compound & system & functional & zero-point correction to the adsorption energy before reaction [eV] & zero-point correction to the reaction energy (from the separated reactants to the separated products) [eV] \\
\hline
Si(111):F with one F per top Si & etch step (*Si)3Si• + CCl4(g) → (*Si)3SiCl + CCl3(g) (the dangling bond taking Cl from CCl4), 1.15 nm² slab cell & r²SCAN+rVV10 & 0.02 & -0.01 \\
hydroxylated α-cristobalite SiO₂(101) with 4.9 single silanols per nm² & reaction O-H* + Sn(NMe2)4 → O-Sn(NMe2)3* + HNMe2 (first ligand exchange), in-plane supercell area 1.63 nm² & r²SCAN+rVV10 & 0.00 & 0.01 \\